When SrPbZrHfO6 (space group I-4) is calculated with DFT (PBE) (remark: doubtful: it includes the strain energy of another functional's geometry), the formation energy referenced to the I4/m phases of Sr2ZrHfO6 and Pb2ZrHfO6 is -1.413 meV atom⁻¹.